First-principles data

| formula | case | theory | min. Ir-C distance (centre to ligand) [Å] | maximum centre-to-ligand Ir–C distance [Å] | θ_C-Ir-C [deg] | C-Ir-EtCp angle [degrees] |
|---|---|---|---|---|---|---|
| gaseous Ir(EtCp)(CO)2⁺ | doublet, cation of: dicarbonyl(ethylcyclopentadienyl)iridium | ωB97X-D3(BJ) | 1.929 | 2.265 | 94 | 131 |